Computed values

[RPBE//rev-vdW-DF2] the reaction Mo(CH2CHCH2)* → Mo(CH2CCH2)* + H* on Mo(111): energy barrier for the surface reaction from the adsorbed initial state = 1.00 eV